* Nb3Al (triniobium aluminide) (Pm-3n), freestanding 0.72 nm thick membrane with (100) surface orientation, made, 5-atomic-layer film at 300 K, mixed Al–Nb termination at each surface, current flow along the less conducting <100> direction in the film plane: RPBE on rescaled r²SCAN geometries (remark: not checked against measurements; functionals differ widely on its moments) ballistic conductance per unit width G/W 5.42 G₀/nm, conductance per unit cross-section in the ballistic limit 0.583 ×10¹⁵ S/m², bulk-normalized ballistic conductance per area 0.607, conductivity ratio σ/σ_bulk assuming equal, constant relaxation times 0.521